{"formula": "Si-doped InP (F-43m, 6.1×10²⁰ cm⁻³, 3.12% of In sites substituted)", "case": "periodic array of neutral dopants, at the undoped r2SCAN+rVV10 lattice, no spin-orbit coupling", "xc": "TASK on r2SCAN geometries", "remark": "not checked against measurements; the band is ill-defined at some k-points; the Fermi level is uncertain; the sampled k-points may miss some valleys", "Fermi level above the conduction band edge [eV]": 0.767}
{"formula": "Si3Ge (P-4m2) with Bi on 2.08% of the Si sites (7.5×10²⁰ cm⁻³)", "case": "ordered alloy, periodic array of neutral dopants, site beside 2 Si and 2 Ge, at the undoped r2SCAN lattice, site symmetry mm2, no spin-orbit coupling", "xc": "TASK on r2SCAN geometries", "remark": "not checked against measurements; another form is close in energy, and other methods may prefer it", "Fermi level above the conduction band edge (undoped host with as many electrons in rigid bands) [eV]": 0.456, "density of states at the Fermi level (undoped host with as many electrons in rigid bands) [per eV per cm³]": 4e+21}
{"formula": "3C-SiC (F-43m) containing 3.0×10²¹ cm⁻³ of substitutional Sb_C (6.25% of the C sublattice)", "case": "periodic array of neutral dopants, at the undoped r2SCAN lattice, no spin-orbit coupling", "xc": "TASK on r2SCAN geometries", "remark": "not checked against measurements", "Fermi level above the conduction band edge (undoped host with as many electrons in rigid bands) [eV]": 1.031, "density of states at the Fermi level (undoped host with as many electrons in rigid bands) [per eV per cm³]": 5.2e+21}
{"formula": "Ge (Fd-3m) with As on 1.85% of the Ge sites (8.1×10²⁰ cm⁻³)", "case": "periodic array of neutral dopants, at the undoped r2SCAN lattice, no spin-orbit coupling, conduction band edge taken at L", "xc": "DFT (r2SCAN)", "remark": "not checked against measurements", "Fermi level above the conduction band edge (undoped host with as many electrons in rigid bands) [eV]": 0.436, "density of states at the Fermi level (undoped host with as many electrons in rigid bands) [per eV per cm³]": 5e+21}
{"formula": "4H-SiC:As (P63mc, [As] = 1.0×10²¹ cm⁻³, 2.08% of Si sites)", "case": "periodic array of neutral dopants, site beside 4 C (quasi-cubic), at the undoped r2SCAN lattice, site symmetry 3m, no spin-orbit coupling", "xc": "TASK on r2SCAN geometries", "remark": "not checked against measurements; another form is close in energy, and other methods may prefer it", "Fermi level above the conduction band edge (undoped host with as many electrons in rigid bands) [eV]": 0.380, "density of states at the Fermi level (undoped host with as many electrons in rigid bands) [per eV per cm³]": 6.1e+21}
{"formula": "Ge:P (Fd-3m, [P] = 6.8×10²⁰ cm⁻³, 1.56% of Ge sites)", "case": "periodic array of neutral dopants, at the undoped r2SCAN lattice, no spin-orbit coupling, conduction band edge taken at L", "xc": "DFT (r2SCAN)", "remark": "not checked against measurements; the sampled k-points may miss some valleys", "Fermi level above the conduction band edge (undoped host with as many electrons in jellium) [eV]": 0.410}
{"formula": "Si (Fd-3m) with Sb on 3.12% of the Si sites (1.5×10²¹ cm⁻³)", "case": "periodic array of neutral dopants, at the undoped r2SCAN lattice, no spin-orbit coupling", "xc": "DFT (r2SCAN)", "remark": "not checked against measurements", "Fermi level above the conduction band edge (undoped host with as many electrons in jellium) [eV]": 0.350}
{"formula": "Re-substituted 2H-MoSe2 (P63/mmc, 3.12% of Mo replaced, N_Re = 5.0×10²⁰ cm⁻³)", "case": "bulk layered crystal, periodic array of neutral dopants, at the undoped r2SCAN+rVV10 lattice, no spin-orbit coupling", "xc": "r2SCAN on r2SCAN+rVV10 geometries", "remark": "not checked against measurements; the sampled k-points may miss some valleys", "Fermi level above the conduction band edge (undoped host with as many electrons in jellium) [eV]": 0.110}
{"formula": "crystalline germanium (Fd-3m) doped to 1.4×10²¹ cm⁻³ with substitutional tellurium (3.12 atomic percent)", "case": "periodic array of neutral dopants, at the undoped r2SCAN lattice, no spin-orbit coupling, conduction band edge taken at L", "xc": "HSE06 on r2SCAN geometries", "remark": "not checked against measurements", "Fermi level above the conduction band edge (undoped host with as many electrons in rigid bands) [eV]": 0.668, "density of states at the Fermi level (undoped host with as many electrons in rigid bands) [per eV per cm³]": 1.1e+22}
{"formula": "ZnO:Sc (P63mc, [Sc] = 1.2×10²¹ cm⁻³, 2.78% of Zn sites)", "case": "periodic array of neutral dopants, at the undoped r2SCAN lattice, no spin-orbit coupling", "xc": "TASK on r2SCAN geometries", "remark": "not checked against measurements", "Fermi level above the conduction band edge [eV]": 1.116}
{"formula": "Ge:Bi (Fd-3m, [Bi] = 6.8×10²⁰ cm⁻³, 1.56% of Ge sites)", "case": "periodic array of neutral dopants, at the undoped r2SCAN lattice, no spin-orbit coupling, conduction band edge taken at L", "xc": "TASK on r2SCAN geometries", "remark": "not checked against measurements", "Fermi level above the conduction band edge (undoped host with as many electrons in rigid bands) [eV]": 0.418, "density of states at the Fermi level (undoped host with as many electrons in rigid bands) [per eV per cm³]": 3e+21}
{"formula": "3C-SiC:P (F-43m, 1.56% of C sites, [P] = 7.6×10²⁰ cm⁻³)", "case": "periodic array of neutral dopants, at the undoped r2SCAN lattice, no spin-orbit coupling", "xc": "LAK on r2SCAN geometries", "remark": "not checked against measurements", "Fermi level above the conduction band edge (undoped host with as many electrons in jellium) [eV]": 0.411}
{"formula": "P42/mnm SnO2 with [H_O] = 1.7×10²¹ cm⁻³ (3.12% of O sites)", "case": "periodic array of neutral dopants, at the undoped r2SCAN lattice, no spin-orbit coupling", "xc": "TASK on r2SCAN geometries", "remark": "not checked against measurements", "Fermi level above the conduction band edge (undoped host with as many electrons in rigid bands) [eV]": 1.494, "density of states at the Fermi level (undoped host with as many electrons in rigid bands) [per eV per cm³]": 2.3e+21}
{"formula": "Si-doped InP (F-43m, 7.3×10²⁰ cm⁻³, 3.7% of In sites substituted)", "case": "periodic array of neutral dopants, at the undoped r2SCAN+rVV10 lattice, no spin-orbit coupling", "xc": "LAK on r2SCAN geometries", "remark": "not checked against measurements; the sampled k-points may miss some valleys", "Fermi level above the conduction band edge (undoped host with as many electrons in jellium) [eV]": 0.838}
{"formula": "germanium-doped P6₃mc ZnO with 2.08% substitution on the zinc sublattice (8.8×10²⁰ dopant atoms/cm³)", "case": "periodic array of neutral dopants, at the undoped r2SCAN lattice, no spin-orbit coupling", "xc": "LAK on r2SCAN geometries", "remark": "not checked against measurements", "Fermi level above the conduction band edge (undoped host with as many electrons in rigid bands) [eV]": 1.437, "density of states at the Fermi level (undoped host with as many electrons in rigid bands) [per eV per cm³]": 2.6e+21}
{"formula": "P42/mnm SnO2 with [F_O] = 1.7×10²¹ cm⁻³ (3.12% of O sites)", "case": "periodic array of neutral dopants, at the undoped r2SCAN lattice, no spin-orbit coupling", "xc": "LAK on r2SCAN geometries", "remark": "not checked against measurements", "Fermi level above the conduction band edge (undoped host with as many electrons in rigid bands) [eV]": 1.537, "density of states at the Fermi level (undoped host with as many electrons in rigid bands) [per eV per cm³]": 2.3e+21}
{"formula": "SnO2 (P42/mnm) with Sb on 4.17% of the Sn sites (1.1×10²¹ cm⁻³)", "case": "periodic array of neutral dopants, at the undoped r2SCAN lattice, no spin-orbit coupling", "xc": "TASK on r2SCAN geometries", "remark": "not checked against measurements", "Fermi level above the conduction band edge (undoped host with as many electrons in rigid bands) [eV]": 1.210, "density of states at the Fermi level (undoped host with as many electrons in rigid bands) [per eV per cm³]": 1.8e+21}
{"formula": "3C-SiC:N (F-43m, 1.56% of C sites, [N] = 7.6×10²⁰ cm⁻³)", "case": "periodic array of neutral dopants, at the undoped r2SCAN lattice, no spin-orbit coupling", "xc": "TASK on r2SCAN geometries", "remark": "not checked against measurements", "Fermi level above the conduction band edge (undoped host with as many electrons in jellium) [eV]": 0.451}
{"formula": "InGaZnO4 (R3m) with Sb on 11.1% of the Zn sites (1.4×10²¹ cm⁻³)", "case": "crystal with Ga and Zn in separate layers, periodic array of neutral dopants, at the undoped r2SCAN lattice, no spin-orbit coupling", "xc": "TASK on r2SCAN geometries", "remark": "not checked against measurements", "Fermi level above the conduction band edge (undoped host with as many electrons in jellium) [eV]": 1.262}
{"formula": "P-4m2 Si3Ge with 7.5×10²⁰ Bi atoms/cm³ occupying 6.25% of the Ge positions", "case": "ordered alloy, periodic array of neutral dopants, at the undoped r2SCAN lattice, no spin-orbit coupling", "xc": "TASK on r2SCAN geometries", "remark": "not checked against measurements; the sampled k-points may miss some valleys", "Fermi level above the conduction band edge (undoped host with as many electrons in jellium) [eV]": 0.466}
{"formula": "ZnO (P63mc) with Mo on 2.08% of the Zn sites (8.8×10²⁰ cm⁻³)", "case": "periodic array of neutral dopants, at the undoped r2SCAN lattice, no spin-orbit coupling", "xc": "LAK on r2SCAN geometries", "remark": "not checked against measurements", "Fermi level above the conduction band edge (undoped host with as many electrons in rigid bands) [eV]": 1.437, "density of states at the Fermi level (undoped host with as many electrons in rigid bands) [per eV per cm³]": 2.6e+21}
{"formula": "ZnO (P63mc) with Hf on 2.78% of the Zn sites (1.2×10²¹ cm⁻³)", "case": "periodic array of neutral dopants, at the undoped r2SCAN lattice, no spin-orbit coupling", "xc": "DFT (r2SCAN)", "remark": "not checked against measurements", "Fermi level above the conduction band edge (undoped host with as many electrons in jellium) [eV]": 1.691}
{"formula": "SnO2:Nb (P42/mnm, 2.08% of Sn sites, [Nb] = 5.7×10²⁰ cm⁻³)", "case": "periodic array of neutral dopants, at the undoped r2SCAN lattice, no spin-orbit coupling", "xc": "DFT (r2SCAN)", "remark": "not checked against measurements; dopant states pin the Fermi level, so the carrier count is an estimate", "Fermi level above the conduction band edge [eV]": 0.813}
{"formula": "hafnium-doped P6₃mc ZnO with 2.08% substitution on the zinc sublattice (8.8×10²⁰ dopant atoms/cm³)", "case": "periodic array of neutral dopants, at the undoped r2SCAN lattice, no spin-orbit coupling", "xc": "HSE06 on r2SCAN geometries", "remark": "not checked against measurements", "Fermi level above the conduction band edge [eV]": 1.483}